First-principles data

1. tetragonal O4SiW (space group P4/mmm), at 5 GPa: PBE DOS near E_F (about ±0.2 eV) 0.537 states/eV per atom